We ran r2SCAN on FeNi2Al3 (space group P4/mmm) and found that its width of the hyperbolic frequency range is 0.00 eV and its average interband ε₂ between 800 and 2500 nm is 28.
When CeSF (cerium fluorosulfide) (space group P4/nmm) is calculated with r2SCAN, the spontaneous magnetization is 0.21 T.